Simulation summary

DFT (r2SCAN) predicts that Nowotny phase Nb5Si3N has a spectral extent of optical hyperbolicity of 0.00 eV and an average interband ε₂ between 800 and 2500 nm of 51.
DFT (r2SCAN) gives Sc2HfPd5 (space group Pbam) a spectral extent of optical hyperbolicity of 0.00 eV and an average interband ε₂ between 800 and 2500 nm of 36.